Calculated properties

ordered Sn₀.₂₅Ge₀.₃₇₅Si₀.₃₇₅ (Cm), uniaxial strain ε = +0.8% along [001] / GFN1-xTB (tight binding) / atomic volume: 25.0 Å3/atom
NbSiC₂ (P3m1) / DFT (PBEsol) / atomic volume: 12.1 Å3/atom